First-principles data

1. amorphous Ga-Zn oxide (Ga:Zn = 1:1), Ga atom (bonded to 4 O; 2.70 Å from the defect) at an O vacancy holding two H (charge 0; as two H on metals; the missing O was bonded to 2 Ga and 2 Zn; nearest metals Ga at 1.9 Å, Zn at 2.3 Å, Zn at 2.7 Å, Zn at 3.0 Å and Ga at 3.0 Å): DFT (r2SCAN) (remark: such values missed their lab check; a learned potential made the glass) ⁷¹Ga quadrupole coupling constant (C_Q) 11.8 MHz, EFG asymmetry parameter η 0.59
2. gaseous W(NtBu)2(NMe2), name: bis(tert-butylimido)(dimethylamido)tungsten: ωB97M-V//ωB97X-D3(BJ) W 5d character of the excess-electron orbital in the relaxed anion 64 %, W 6s character of the excess-electron orbital in the relaxed anion 32 %, excess-electron orbital RMS radius (optimised anion) 1.7 Å
3. interstitial O at the coincidence interface of B20 CoSi(001) with Ti(0001), most stable site, 1 solute atom per 1.15 nm² of interface area, commensurate at 6:15 surface cells, rotation 0°, ε(Ti) = 3.4% and -0.5%: DFT (r2SCAN) (remark: an idealized interface, with no sites tried inside the Ti; the partner has distorted; may not be fully relaxed; the host has moments that may be an artifact; the interface was relaxed in a higher electronic state) shortest O–Ti interatomic distance involving the solute 1.92 Å, O solute Voronoi volume 10.9 Å^3
4. Ni(111) with one atom added on the surface, reaction Ni* + 2 Hhfac(g) → Ni(hfac)2(g) + H2(g) at the added Ni atom (originally bonded to 3 Ni), A = 1.30 nm² per surface cell: r2SCAN+rVV10 (remark: not checked against measurements; a structure isn't fully relaxed; another spin state is close in energy) ΔE_overall per atom removed -1.15 eV
5. amorphous InGaZnO4 (cooled at 270 K/ps), Zn atom (neighbours O at 1.96, 2.00 and 2.06 Å; H at 1.59 Å; nearest metal In at 3.05 Å; 1.59 Å from the defect) at an O vacancy holding two H (charge 0; as two H on metals; the missing O was bonded to 2 In and 2 Zn; nearest metals Zn at 1.8 Å, Zn at 2.0 Å, In at 2.2 Å, Ga at 3.4 Å and Ga at 3.5 Å): HSE06 ΔSCF on r2SCAN geometries (remark: not checked against measurements; a learned potential made the glass; includes a lasting rearrangement of the glass) Zn 2p core-level shift (CLS) from the mean Zn binding energy in the pristine film 0.04 eV
6. near-interface C dangling bond with three Si back-bonds at SiO2 on both polar faces of 4H-SiC, in model 4, 0.8 Å into the 4H-SiC from interface 2, the C face, (000-1), of 4H-SiC against SiO2, total charge 0, reaction: C• + H2 → C-H + H: LC-ωPBE (remark: one path at one site in one model; the same calculation in HSE06 missed its lab check) TS energy referenced to the separated reactants, neutral dangling bond and gas-phase H2 1.12 eV, reaction energy ΔE_r with non-interacting reactants and non-interacting products 0.05 eV
7. rutile GeO2 in P4_2/mnm, substitutional N impurity at the O site (N_{O}), energetically preferred configuration in each charge state: DFT (r2SCAN) (remark: the supercell may bias an open shell's anisotropy; not checked against measurements) biaxial strain coefficient of the formation energy, (001) plane, tensile strain positive, charge state q = 0 -34 meV/%, strain coefficient of the formation energy for uniaxial stress along [100], tension positive, charge state q = 0 -9 meV/%
8. MoPt2 in Immm: RPBE (remark: not checked against measurements; the lattice has imaginary phonons at 295 K in one or more functionals) a-axis ρ₀λ figure of merit in the constant-mean-free-path approximation 5.20 ×10⁻¹⁶ Ω m², ρλ along the b axis at constant λ 10.9 ×10⁻¹⁶ Ω m², ρλ along the c axis at constant λ 15.4 ×10⁻¹⁶ Ω m², product of bulk resistivity and electron mean free path, averaged over current directions, with constant mean free path 8.59 ×10⁻¹⁶ Ω m²
9. amorphous SiO2 with 4.1 OH per nm², reaction [C4H12NSi]* + Mo(PhEt)2 → [C4H12NSi]Mo(PhEt)* + PhEt (Mo(PhEt)2 = bis(ethylbenzene)molybdenum) at a full inhibitor layer of bis(dimethylamino)dimethylsilane (bound by SiMe2(NMe2)2 + H* → SiC4H12N* + C2H7N; 2.1 per nm²), 1.45 nm² cell: rev-vdW-DF2//r2SCAN+rVV10 (remark: not checked against measurements; from a constrained structure, not a true saddle; one patch of a glass that a learned potential made; the slab has a lower form) ΔE_TS (vs. separated reactants) 1.33 eV, energy barrier with respect to the adsorbed state 1.94 eV
10. wurtzite ZnO alloyed with Mg at 8.33% of the cation sites, relaxed lattice parameters and positions (zero stress), one Zn44Mg4O48 SQS, no configurational averaging: DFT-PBEsol (remark: not checked against measurements) thickness-mode electromechanical coupling coefficient kt² 7.8 %
11. a-In–Ga–Zn–O with cation ratio In:Ga:Zn = 4:2:3, Zn atom (bonded to 4 O at 1.91 to 2.06 Å), quenched, defect-free, sample ID 2: r2SCAN with semicore states (remark: such values missed their lab check; a learned potential made the glass) C_Q (e²qQ/h) of ⁶⁷Zn 26.6 MHz
12. adsorbed TaF4 on ε-TaN(10-11) (N termination): detailed balance with unit sticking on RPBE//rev-vdW-DF2 (remark: the same calculation in rev-vdW-DF2 missed its lab check on binding energies) lg(k_des/s⁻¹) at T = 200 °C -13.7, lg(k_des/s⁻¹) at T = 300 °C -8.1, lg(k_des/s⁻¹) at T = 400 °C -4.2
13. I41/amd TiO2 (anatase) as a freestanding (101) slab 4 cation layers thick, 2 × (NH in place of O) per 39 Å² on each face, 2×1 supercell: r2SCAN+rVV10 (remark: not checked against measurements) mean surface M–(μ_3-O) bond distance 1.97 Å, mean QTAIM charge of surface O with 3 nearest-neighbour cations -1.21 e
14. product complex of the gas-phase ligand exchange Rh(C2H4)2(acac) + Al(CH3)3 → Rh(C2H4)2(CH3) + Al(acac)(CH3)2, singlet; acac: acetylacetonate: ωB97X-D3(BJ) Al–O separation for the bond created by the reaction 1.85 Å, Mayer bond index of the Al-O bond that the reaction creates 1.29
15. gas-phase reaction BMe2(NHiPr) → BMe2 + NHiPr: PBE0-D3(BJ) (remark: not checked against measurements) reaction enthalpy for bond cleavage at 298 K 531.3 kJ mol⁻¹, entropy of reaction at 298 K and 1 bar 202 J/(mol K)
16. amorphous Si3N4, surface groups: 4.3 NH2/nm² + 4.3 NH/nm², reaction N-H* + MoO2Cl2 → N-MoO2Cl* + HCl at a full inhibitor layer of pivalic acid (bound by tBuCOOH + NH2* → C5H9O2* + NH3; 3.4 per nm²), 1.16 nm² surface unit cell, gas-phase pressure of 10 Pa: transition-state theory on rev-vdW-DF2//r2SCAN+rVV10 (remark: not checked against measurements; from a constrained structure, not a true saddle; its edge-sharing tetrahedra may be unusually reactive; one patch of a glass that a learned potential made; the final products' energy is unknown; the slab has a lower form; with estimated vibrations) base-10 logarithm of the per-site net rate in s⁻¹ at 250 °C, assuming no competing reactions -32.3, base-10 logarithm of the per-site net rate in s⁻¹ at 400 °C, assuming no competing reactions -25.2, base-10 logarithm of the per-site net rate in s⁻¹ at 550 °C, assuming no competing reactions -20.6